{"formula": "amorphous InGaZnO4 of low density (5.53 g/cm³)", "case": "Ga atom (bonded to 5 O at 1.86 to 2.23 Å), defect-free, quenched sample 2", "xc": "LAK on r²SCAN geometries", "remark": "such values missed their lab check; a learned potential made the glass; the sign means little, as η is near 1", "⁷¹Ga QCC (C_Q) [MHz]": -14.5}